Relaxed structures from a DFT study of these cases:
- a Si dangling bond (backed by two C and one N) with Al in place of the Si near the interface of nitrided SiO2 on 4H-SiC(11-20)
- a Si dangling bond (backed by two C and one N) near the interface of nitrided SiO2 on 4H-SiC(11-20)

They can include metastable forms and reference structures, such as a clean host or a free molecule. Learned potentials proposed many of the starting structures, and made any amorphous part.

A periodic cell (AlC68H3N12O60Si106, charge -2), relaxed in r2SCAN:
250
Lattice="10.6618 0 0 0 10.0772 0 0.2082 1.0451 27.3764" pbc="T T T"
C 2.83 2.065 0.53
Al 0.898 2.878 0.467
Si 2.66 0.179 0.602
Si 8.018 0.397 0.75
Si 9.964 5.414 0.695
Si 6.196 7.814 0.725
C 6.303 9.686 0.714
Si 6.288 2.85 0.786
N 0.874 4.763 0.825
Si 4.591 5.27 0.782
Si 0.93 7.852 0.797
N 7.864 2.142 0.917
N 6.224 4.605 0.903
N 4.625 7.03 0.907
N 9.99 7.177 0.907
N 1.02 9.611 0.865
C 8.936 4.672 2.131
C 3.629 9.647 2.137
Si 0.076 0.258 2.185
Si 5.374 0.27 2.211
C 10.671 2.101 2.179
C 5.359 2.151 2.248
Si 3.571 2.726 2.166
Si 8.938 2.77 2.178
C 3.579 4.635 2.212
Si 1.805 5.274 2.179
Si 7.172 5.281 2.207
C 1.882 7.164 2.24
C 7.203 7.17 2.162
Si 3.646 7.752 2.22
Si 8.976 7.812 2.194
C 8.962 9.699 2.17
Si 2.722 0.21 3.709
Si 8.075 0.257 3.74
C 2.694 2.11 3.713
Si 0.911 2.742 3.685
C 0.939 4.64 3.744
Si 9.83 5.282 3.724
Si 6.3 7.799 3.74
C 6.29 9.691 3.739
C 8.057 2.156 3.759
Si 6.275 2.767 3.763
C 6.283 4.66 3.765
Si 4.491 5.265 3.754
C 4.522 7.167 3.776
C 9.835 7.186 3.76
Si 0.968 7.798 3.763
C 0.944 9.682 3.753
Si 5.391 0.241 5.274
Si 0.063 0.251 5.279
C 0.055 2.143 5.282
C 5.375 2.134 5.289
Si 3.592 2.745 5.258
Si 8.945 2.763 5.285
C 3.604 4.637 5.29
C 8.942 4.654 5.278
Si 1.824 5.267 5.276
Si 7.167 5.282 5.288
C 1.845 7.165 5.301
C 7.179 7.177 5.285
Si 3.619 7.795 5.293
Si 8.954 7.804 5.289
C 3.618 9.682 5.27
C 8.95 9.691 5.283
C 2.713 2.132 6.816
C 8.046 2.137 6.829
Si 0.937 2.76 6.813
Si 6.269 2.76 6.814
C 0.944 4.647 6.826
C 6.276 4.649 6.829
Si 4.498 5.276 6.821
Si 9.834 5.28 6.813
C 4.51 7.172 6.837
C 9.841 7.175 6.832
Si 0.957 7.798 6.825
Si 6.286 7.8 6.816
C 0.949 9.687 6.834
C 6.28 9.688 6.819
Si 2.725 10.314 6.81
Si 8.06 10.318 6.817
Si 5.386 10.322 8.343
C 5.378 2.138 8.353
C 10.711 2.131 8.363
Si 3.601 2.759 8.354
Si 8.936 2.758 8.359
C 3.609 4.648 8.363
C 8.941 4.648 8.361
Si 1.833 5.278 8.352
Si 7.166 5.283 8.357
C 1.844 7.173 8.364
C 7.175 7.174 8.355
Si 3.616 7.802 8.363
Si 8.949 7.801 8.355
C 3.612 9.689 8.36
C 8.947 9.688 8.362
Si 10.72 10.319 8.369
C 2.709 2.133 9.909
C 8.04 2.136 9.908
Si 0.931 2.752 9.893
Si 6.263 2.763 9.882
C 0.94 4.642 9.897
C 6.274 4.651 9.899
Si 4.5 5.281 9.89
Si 9.826 5.277 9.895
C 4.516 7.178 9.911
C 9.845 7.171 9.896
Si 0.962 7.797 9.892
Si 6.292 7.803 9.884
C 0.95 9.684 9.929
C 6.28 9.69 9.883
Si 2.725 10.312 9.903
Si 8.058 10.317 9.893
C 5.379 2.147 11.42
C 10.702 2.131 11.439
Si 3.592 2.766 11.442
C 8.925 4.641 11.446
C 3.618 4.657 11.435
Si 1.832 5.269 11.422
Si 7.152 5.287 11.428
C 1.854 7.173 11.421
C 7.182 7.181 11.421
Si 3.633 7.801 11.442
Si 8.968 7.802 11.42
C 8.942 9.692 11.442
Si 5.399 10.322 11.405
Si 8.919 2.748 11.453
C 3.613 9.696 11.456
Si 10.718 10.309 11.467
Si 9.844 5.282 12.949
C 2.663 2.144 13.035
C 8.016 2.126 13.037
Si 0.886 2.722 13.001
Si 6.248 2.771 12.968
C 0.93 4.626 12.976
C 6.264 4.661 13.015
Si 4.48 5.29 12.989
C 4.558 7.171 13.02
C 9.892 7.169 12.961
Si 0.998 7.789 12.969
Si 6.323 7.798 12.97
C 6.295 9.692 12.954
Si 2.706 10.336 12.995
Si 8.071 10.296 13.001
C 0.952 9.677 13.082
N 2.015 7.107 14.248
N 10.576 2.005 14.328
N 5.223 2.145 14.258
N 3.491 4.626 14.315
N 7.324 7.138 14.282
Si 1.88 5.371 14.402
Si 8.939 7.816 14.43
N 9.01 9.579 14.352
Si 5.346 10.457 14.359
Si 8.99 2.764 14.524
Si 3.64 2.874 14.456
C 8.994 4.668 14.545
Si 7.239 5.38 14.455
Si 3.591 7.822 14.471
C 3.651 9.687 14.48
Si 10.599 10.329 14.555
H 3.138 10.044 15.383
O 6.34 10.121 15.585
O 0.916 5.155 15.729
H 8.414 2.273 15.798
O 6.461 4.931 15.809
O 9.642 7.111 15.752
Si 9.976 5.5 15.906
O 4.182 7.327 15.911
O 3.142 2.523 15.995
O 0.439 9.905 16.087
O 4.151 4.686 17.134
Si 5.735 5.05 17.223
Si 6.397 10.019 17.16
Si 3.332 3.321 17.405
O 9.54 5.057 17.409
Si 4.638 7.598 17.429
O 5.147 9.118 17.639
O 7.781 9.347 17.586
Si 0.532 9.98 17.714
O 6.414 1.412 17.782
O 5.836 6.563 17.773
O 0.391 1.45 18.138
O 1.902 3.581 18.086
O 6.401 4.001 18.252
O 1.957 9.443 18.269
O 4.217 2.501 18.503
O 3.426 7.342 18.469
O 10.082 9.154 18.578
Si 5.824 2.565 18.715
Si 0.949 2.667 19.024
Si 9.876 5.031 18.986
Si 8.527 9.289 19.011
O 0.434 6.057 19.314
Si 2.746 8.517 19.345
O 10.325 3.548 19.45
O 7.884 8.027 19.787
O 8.62 5.5 19.907
O 8.262 10.594 19.946
O 3.944 9.322 20.065
O 6.298 2.331 20.225
O 1.817 2.165 20.285
O 1.784 7.917 20.502
Si 0.655 6.797 20.745
Si 8.429 6.874 20.77
Si 7.205 1.212 20.971
O 9.895 7.424 21.221
Si 4.559 9.784 21.485
O 6.147 10.15 21.457
O 3.753 1.052 21.836
Si 2.352 1.844 21.767
O 1.023 5.72 21.896
O 7.457 6.641 22.024
O 8.058 1.977 22.114
O 1.184 0.963 22.47
O 4.296 8.585 22.531
O 2.654 3.176 22.63
O 9.698 4.109 22.651
O 7.013 4.235 22.917
Si 8.332 3.287 23.048
Si 0.191 5.156 23.181
Si 6.837 5.808 23.292
O 5.298 6.313 23.534
Si 4.922 7.883 23.85
O 10.17 6.363 23.976
O 6.365 8.548 24.064
Si 1.027 10.847 24.076
Si 2.348 3.402 24.218
O 1.246 4.568 24.234
O 10.132 10.757 24.422
O 1.896 9.578 24.523
O 8.567 2.801 24.574
O 7.685 5.997 24.658
O 1.678 2.056 24.802
O 8.869 8.28 24.99
O 7.557 10.542 24.977
O 3.664 3.731 25.067
Si 9.089 6.683 25.124
O 3.972 8.199 25.123
Si 8.891 1.348 25.207
Si 7.421 8.957 25.196
Si 2.831 9.164 25.787
Si 4.092 3.949 26.626
O 9.495 6.19 26.592
O 6.917 8.418 26.621
O 3.403 10.469 26.607
O 9.152 1.283 26.784
O 5.675 3.485 26.794
O 4.147 5.59 26.838
O 1.861 8.374 26.799
H 5.971 11.086 27.204

A periodic cell (AlC68H3N12O60Si106, charge -1, net moment 1 μB), relaxed in r2SCAN:
250
Lattice="10.6618 0 0 0 10.0772 0 0.2082 1.0451 27.3764" pbc="T T T"
C 2.83 2.074 0.526
Al 0.916 2.875 0.479
Si 2.663 0.183 0.592
Si 8.021 0.405 0.739
Si 9.962 5.42 0.687
Si 6.197 7.819 0.713
C 6.306 9.692 0.705
Si 6.293 2.857 0.78
N 0.867 4.753 0.825
Si 4.591 5.276 0.772
Si 0.931 7.859 0.781
N 7.87 2.151 0.917
N 6.223 4.611 0.901
N 4.626 7.035 0.901
N 9.991 7.181 0.898
N 1.021 9.619 0.857
C 8.935 4.678 2.129
C 3.63 9.652 2.133
Si 0.078 0.263 2.173
Si 5.378 0.272 2.2
C 10.676 2.113 2.173
C 5.362 2.155 2.245
Si 3.579 2.731 2.161
Si 8.938 2.778 2.179
C 3.577 4.639 2.207
Si 1.804 5.281 2.17
Si 7.171 5.288 2.2
C 1.879 7.169 2.228
C 7.203 7.177 2.156
Si 3.646 7.755 2.206
Si 8.976 7.816 2.183
C 8.962 9.705 2.165
Si 2.721 0.22 3.7
Si 8.073 0.261 3.732
C 2.698 2.118 3.712
Si 0.913 2.749 3.688
C 0.937 4.647 3.742
Si 4.489 5.27 3.746
Si 9.828 5.286 3.717
Si 6.297 7.802 3.729
C 0.943 9.687 3.745
C 6.291 9.695 3.732
C 8.059 2.161 3.76
Si 6.276 2.771 3.759
C 6.283 4.665 3.762
C 4.519 7.172 3.766
C 9.833 7.19 3.752
Si 0.963 7.801 3.75
Si 5.396 0.244 5.266
Si 0.066 0.25 5.275
C 0.058 2.142 5.283
C 5.38 2.138 5.29
Si 3.597 2.751 5.256
Si 8.946 2.766 5.283
C 3.604 4.641 5.286
C 8.941 4.657 5.275
Si 1.825 5.272 5.269
Si 7.166 5.286 5.283
C 1.844 7.171 5.291
C 7.178 7.182 5.277
Si 3.621 7.798 5.283
Si 8.954 7.806 5.279
C 3.617 9.687 5.266
C 8.95 9.695 5.28
C 2.719 2.136 6.818
C 8.051 2.142 6.831
Si 0.942 2.76 6.81
Si 6.272 2.764 6.815
C 0.944 4.649 6.824
C 6.276 4.653 6.827
Si 4.497 5.278 6.814
Si 9.833 5.284 6.809
C 4.507 7.175 6.828
C 9.839 7.179 6.823
Si 0.954 7.8 6.815
Si 6.283 7.803 6.807
C 0.951 9.689 6.829
C 6.281 9.691 6.814
Si 2.725 10.32 6.806
Si 8.059 10.325 6.812
C 7.175 7.178 8.348
Si 8.951 7.801 8.35
Si 5.392 10.324 8.343
C 5.384 2.141 8.356
C 10.718 2.137 8.363
Si 3.607 2.761 8.354
Si 8.941 2.761 8.362
C 3.61 4.651 8.36
C 8.942 4.651 8.359
Si 1.833 5.281 8.351
Si 7.167 5.285 8.353
C 1.843 7.176 8.355
Si 3.619 7.802 8.357
C 3.614 9.692 8.359
C 8.948 9.691 8.36
Si 0.063 10.321 8.364
C 2.716 2.138 9.912
C 8.047 2.139 9.912
Si 0.936 2.756 9.898
Si 6.27 2.766 9.885
C 0.943 4.646 9.896
C 6.277 4.655 9.897
Si 4.502 5.284 9.889
Si 9.828 5.278 9.893
C 4.515 7.181 9.903
C 9.844 7.174 9.889
Si 0.961 7.798 9.886
Si 6.292 7.804 9.879
C 0.952 9.687 9.923
C 6.283 9.692 9.88
Si 2.728 10.319 9.902
Si 8.061 10.322 9.894
C 10.709 2.132 11.443
C 5.387 2.151 11.423
Si 3.597 2.768 11.449
C 8.929 4.644 11.445
C 3.624 4.66 11.433
Si 1.837 5.27 11.422
Si 7.156 5.289 11.431
C 1.855 7.178 11.415
C 7.183 7.186 11.415
Si 3.636 7.802 11.442
Si 8.971 7.802 11.419
C 8.946 9.694 11.441
Si 5.404 10.326 11.407
Si 8.925 2.749 11.457
C 3.616 9.699 11.455
Si 10.723 10.312 11.47
C 2.671 2.147 13.038
C 8.024 2.129 13.041
Si 0.895 2.724 13.007
Si 6.255 2.774 12.976
C 0.936 4.629 12.975
C 6.271 4.664 13.015
Si 4.486 5.292 12.991
Si 9.849 5.286 12.953
C 4.559 7.175 13.013
C 9.894 7.174 12.956
Si 1.002 7.792 12.968
Si 6.325 7.801 12.969
C 6.299 9.696 12.951
Si 2.712 10.339 13.001
Si 8.077 10.301 13.006
C 0.957 9.68 13.078
N 2.019 7.109 14.239
N 10.581 2.008 14.327
N 5.229 2.146 14.258
N 3.497 4.629 14.312
N 7.329 7.142 14.274
N 9.016 9.582 14.349
Si 1.886 5.373 14.406
Si 8.943 7.82 14.433
Si 5.353 10.459 14.367
Si 8.996 2.768 14.535
Si 3.647 2.876 14.465
C 9.003 4.672 14.545
Si 7.246 5.383 14.46
Si 3.596 7.824 14.474
C 3.656 9.69 14.481
Si 10.605 10.332 14.561
H 3.147 10.045 15.386
O 6.354 10.118 15.58
O 0.924 5.158 15.728
O 9.649 7.114 15.747
H 8.418 2.276 15.805
O 6.466 4.933 15.807
Si 9.983 5.503 15.913
O 4.188 7.322 15.904
O 3.148 2.525 15.996
O 0.449 9.901 16.082
O 4.158 4.684 17.127
Si 5.741 5.05 17.226
Si 6.402 10.018 17.161
Si 3.337 3.322 17.412
O 9.544 5.06 17.409
Si 4.641 7.597 17.427
O 5.144 9.12 17.623
O 7.783 9.341 17.586
Si 0.538 9.978 17.715
O 6.416 1.414 17.772
O 5.842 6.566 17.767
O 0.396 1.45 18.125
O 1.904 3.581 18.082
O 6.409 3.999 18.249
O 1.963 9.442 18.267
O 4.224 2.503 18.506
O 3.426 7.338 18.459
O 10.086 9.15 18.57
Si 5.832 2.564 18.715
Si 0.95 2.665 19.018
Si 9.878 5.028 18.99
Si 8.532 9.284 19.011
O 0.438 6.05 19.315
Si 2.751 8.513 19.342
O 10.324 3.542 19.443
O 7.891 8.022 19.786
O 8.621 5.496 19.907
O 8.269 10.591 19.942
O 3.956 9.311 20.059
O 6.309 2.328 20.223
O 1.819 2.159 20.276
O 1.788 7.914 20.498
Si 0.661 6.792 20.746
Si 8.433 6.87 20.771
Si 7.213 1.207 20.97
O 9.901 7.416 21.223
Si 4.566 9.777 21.48
O 6.152 10.147 21.455
O 3.752 1.042 21.828
Si 2.356 1.838 21.757
O 1.034 5.718 21.898
O 7.461 6.636 22.026
O 8.067 1.97 22.115
O 1.183 0.969 22.467
O 4.302 8.581 22.53
O 2.661 3.171 22.62
O 9.706 4.107 22.647
O 7.02 4.227 22.918
Si 8.34 3.283 23.043
Si 0.198 5.152 23.178
Si 6.842 5.8 23.29
O 5.303 6.306 23.537
Si 4.931 7.878 23.845
O 10.179 6.356 23.981
O 6.376 8.542 24.059
Si 1.034 10.847 24.071
Si 2.354 3.397 24.204
O 1.249 4.559 24.237
O 10.143 10.743 24.431
O 1.913 9.583 24.513
O 8.583 2.797 24.57
O 7.688 5.99 24.659
O 1.68 2.058 24.804
O 8.878 8.271 25.001
O 7.565 10.536 24.984
O 3.664 3.729 25.064
Si 9.092 6.673 25.121
O 3.986 8.199 25.125
Si 8.899 1.343 25.2
Si 7.429 8.95 25.19
Si 2.842 9.165 25.776
Si 4.097 3.954 26.616
O 9.498 6.173 26.593
O 6.919 8.415 26.618
O 3.408 10.469 26.607
O 9.161 1.297 26.781
O 5.678 3.488 26.793
O 4.147 5.594 26.833
O 1.866 8.378 26.791
H 5.975 11.091 27.194

A periodic cell (AlC68H3N12O60Si106, charge +2), relaxed in r2SCAN:
250
Lattice="10.6618 0 0 0 10.0772 0 0.2082 1.0451 27.3764" pbc="T T T"
Al 1.992 3.74 0.087
C 2.892 2.035 0.418
Si 2.628 0.145 0.556
Si 8.023 0.404 0.718
Si 9.893 5.439 0.677
Si 6.186 7.82 0.688
C 6.299 9.697 0.683
Si 6.32 2.867 0.767
N 0.849 4.827 0.846
Si 4.558 5.284 0.771
Si 0.905 7.852 0.761
N 0.991 9.619 0.838
N 7.88 2.167 0.913
N 6.17 4.617 0.859
N 4.596 7.023 0.884
N 9.964 7.182 0.889
C 8.908 4.701 2.122
C 7.175 7.188 2.145
C 3.609 9.669 2.108
Si 0.066 0.22 2.174
Si 5.372 0.263 2.181
C 5.361 2.156 2.204
Si 3.595 2.712 2.163
Si 8.899 2.822 2.166
C 3.518 4.632 2.173
Si 7.13 5.312 2.183
C 1.853 7.2 2.235
Si 3.627 7.769 2.2
Si 8.951 7.82 2.183
C 8.942 9.711 2.161
C 10.581 2.082 2.341
Si 1.767 5.347 2.263
Si 2.712 0.216 3.702
Si 8.059 0.255 3.736
C 2.692 2.121 3.689
Si 0.927 2.783 3.735
Si 6.256 2.783 3.747
C 6.256 4.671 3.734
Si 9.788 5.307 3.739
C 4.495 7.179 3.75
C 9.81 7.203 3.747
Si 6.278 7.809 3.729
C 0.931 9.698 3.747
C 6.272 9.702 3.718
C 8.051 2.162 3.763
C 0.904 4.669 3.762
Si 4.466 5.283 3.752
Si 0.938 7.816 3.77
Si 0.049 0.248 5.288
Si 5.384 0.245 5.268
C 0.041 2.145 5.291
C 5.373 2.143 5.273
Si 3.593 2.76 5.262
Si 8.93 2.779 5.297
C 3.583 4.649 5.274
C 8.917 4.665 5.274
Si 1.809 5.293 5.302
Si 7.14 5.296 5.285
C 1.826 7.184 5.292
C 7.157 7.188 5.267
Si 3.605 7.806 5.289
Si 8.931 7.813 5.291
C 3.604 9.695 5.255
C 8.934 9.701 5.276
C 2.714 2.142 6.807
C 8.038 2.147 6.829
Si 0.945 2.776 6.832
Si 6.261 2.772 6.82
C 0.929 4.658 6.828
C 6.259 4.659 6.816
Si 4.483 5.287 6.823
Si 9.814 5.294 6.825
C 4.49 7.181 6.82
C 9.823 7.186 6.819
Si 0.938 7.808 6.832
Si 6.267 7.809 6.814
C 0.938 9.696 6.826
C 6.267 9.697 6.805
Si 2.715 10.323 6.814
Si 8.044 10.328 6.823
C 5.375 2.145 8.348
C 7.161 7.184 8.341
C 10.708 2.14 8.358
Si 3.6 2.769 8.363
Si 8.93 2.771 8.375
C 3.597 4.657 8.355
C 8.93 4.656 8.359
Si 1.821 5.29 8.368
Si 7.152 5.292 8.36
C 1.83 7.183 8.355
Si 3.607 7.808 8.367
Si 8.937 7.808 8.363
C 3.602 9.697 8.354
C 8.937 9.696 8.356
Si 5.381 10.328 8.35
Si 10.714 10.325 8.377
C 2.71 2.142 9.907
C 8.04 2.143 9.911
Si 0.931 2.767 9.914
Si 6.259 2.772 9.892
C 0.933 4.651 9.898
C 6.268 4.66 9.894
Si 4.491 5.29 9.899
Si 9.815 5.285 9.908
C 4.503 7.185 9.9
C 9.832 7.179 9.888
Si 0.951 7.804 9.899
Si 6.281 7.809 9.889
C 0.942 9.693 9.922
C 6.273 9.697 9.876
Si 2.721 10.324 9.911
Si 8.052 10.327 9.906
C 10.703 2.136 11.441
C 5.38 2.155 11.42
C 3.615 4.664 11.432
Si 1.827 5.277 11.438
Si 7.145 5.294 11.442
C 1.845 7.181 11.416
C 7.174 7.189 11.413
Si 8.963 7.808 11.434
C 8.938 9.699 11.441
Si 5.398 10.331 11.418
Si 3.588 2.774 11.462
Si 8.916 2.756 11.473
C 8.923 4.649 11.451
Si 3.629 7.806 11.455
C 3.607 9.703 11.454
Si 10.718 10.317 11.482
C 8.02 2.134 13.045
C 2.667 2.152 13.04
Si 0.889 2.731 13.023
Si 6.248 2.78 12.985
C 0.931 4.632 12.98
C 6.266 4.668 13.015
Si 4.479 5.298 13.004
Si 9.839 5.291 12.973
C 4.55 7.18 13.015
C 9.886 7.178 12.96
Si 0.996 7.797 12.982
Si 6.318 7.806 12.982
C 6.292 9.699 12.952
Si 2.708 10.345 13.012
Si 8.069 10.308 13.02
C 0.95 9.684 13.075
N 2.015 7.114 14.239
N 10.573 2.009 14.326
N 5.223 2.148 14.254
N 3.489 4.631 14.311
N 7.324 7.144 14.274
N 9.013 9.585 14.346
Si 1.881 5.38 14.423
Si 5.352 10.463 14.383
Si 3.645 2.88 14.484
Si 7.239 5.384 14.476
Si 3.59 7.829 14.491
Si 8.935 7.824 14.451
C 3.652 9.695 14.486
Si 8.99 2.773 14.553
C 8.999 4.676 14.558
Si 10.605 10.332 14.572
H 3.146 10.049 15.395
O 6.362 10.124 15.583
O 0.919 5.16 15.735
H 8.408 2.269 15.814
O 6.453 4.928 15.806
O 9.645 7.117 15.754
Si 9.982 5.508 15.94
O 4.186 7.318 15.908
O 3.154 2.522 16.006
O 0.464 9.871 16.065
O 4.16 4.681 17.132
Si 5.743 5.049 17.239
Si 6.406 10.016 17.171
Si 3.347 3.318 17.431
O 9.56 5.072 17.437
Si 4.646 7.596 17.435
O 5.139 9.123 17.616
O 7.781 9.323 17.589
Si 0.546 9.959 17.704
O 6.428 1.411 17.782
O 5.851 6.568 17.765
O 0.379 1.439 18.067
O 1.905 3.567 18.086
O 6.422 4 18.254
O 1.971 9.442 18.271
O 4.237 2.504 18.523
O 3.433 7.335 18.468
O 10.098 9.13 18.558
Si 5.849 2.565 18.725
Si 0.937 2.631 18.983
Si 9.895 5.002 19.019
Si 8.547 9.27 19.005
Si 2.758 8.511 19.346
O 10.323 3.503 19.448
O 0.47 5.998 19.375
O 7.935 8.005 19.797
O 8.643 5.466 19.946
O 8.283 10.573 19.942
O 3.963 9.318 20.064
O 1.806 2.066 20.224
O 6.335 2.33 20.233
O 1.805 7.911 20.514
Si 0.702 6.772 20.782
Si 8.468 6.856 20.781
Si 7.238 1.202 20.965
O 9.934 7.366 21.279
Si 4.582 9.775 21.477
O 6.164 10.159 21.481
Si 2.337 1.783 21.699
O 3.742 1.021 21.867
O 1.118 5.73 21.97
O 7.481 6.651 22.041
O 8.118 1.956 22.113
O 1.166 0.94 22.454
O 2.597 3.158 22.542
O 4.316 8.571 22.534
O 9.803 4.077 22.721
O 7.084 4.218 22.908
Si 8.399 3.266 23.031
Si 0.283 5.143 23.224
Si 6.871 5.785 23.269
O 5.328 6.275 23.56
Si 4.946 7.853 23.824
Si 1.036 10.819 24.046
Si 2.394 3.336 24.122
O 10.26 6.325 24.06
O 6.382 8.527 24.072
O 1.364 4.566 24.331
O 1.913 9.555 24.507
O 10.161 10.711 24.463
O 8.599 2.779 24.576
O 7.707 5.969 24.66
O 1.698 2.038 24.785
O 3.771 3.601 24.96
O 8.896 8.245 25.039
O 7.576 10.512 25.037
Si 9.103 6.647 25.111
O 3.99 8.144 25.131
Si 8.91 1.328 25.193
Si 7.441 8.922 25.189
Si 2.846 9.127 25.744
Si 4.256 3.75 26.477
O 9.502 6.113 26.596
O 6.916 8.381 26.621
O 3.396 10.439 26.598
O 5.824 3.501 26.704
O 9.186 1.336 26.786
O 1.874 8.352 26.798
O 3.916 5.44 26.872
H 5.979 11.083 27.16
